When the reaction O-H* + Hf(NMe2)4 → O-Hf(NMe2)3* + HNMe2 (Hf(NMe2)4 = tetrakis(dimethylamido)hafnium) at a full inhibitor layer of butanoic acid (bound by nPrCOOH + OH* → C4H7O2* + H2O; 5.0 per nm²) on a-HfO2 (6.7 OH/nm²) (1.19 nm² cell, gas at 10 Pa) is calculated with transition-state theory on optB88-vdW//r²SCAN+rVV10 (remark: not checked against measurements; from a constrained structure, not a true saddle; one patch of a glass that a learned potential made; the final products' energy is unknown; with estimated vibrations), the log10 of the net rate per site in s⁻¹, ignoring competing reactions (150 °C) is -69.1, the log10 of the net rate per site in s⁻¹, ignoring competing reactions (250 °C) is -56.9 and the log10 of the net rate per site in s⁻¹, ignoring competing reactions (350 °C) is -48.6.